Simulation summary

tetragonal CuAl2 (I4/mcm, tetragonal), F_{i} diffusion, at the highest saddle for diffusion in three dimensions, F next to 2 Al; DFT-r2SCAN; minimum F-Al distance: 1.81 Å; d(F–nearest ideal Al site): 1.42 Å; site-to-site distance d for the F jump: 2.44 Å